Computed values

| Compound | Space group | System | Method | Computed Eg [eV] |
|---|---|---|---|---|
| trigonal ZrPt2SSe5 | P3m1, no. 156 | fixed VPt2SSe5 cell | mBEEF | 0.0 |
| SrO2 | Pnma | +1.6% biaxial strain in the (001) plane | HSE06 hybrid DFT | 4.4 |
| hexagonal Ta2Sn | P63/mmc, no. 194 | - | LAK | 0.0 |
| orthorhombic NdS3 | Cmcm, no. 63 | pressure: 2 GPa | r²SCAN+D3(BJ) | 0.0 |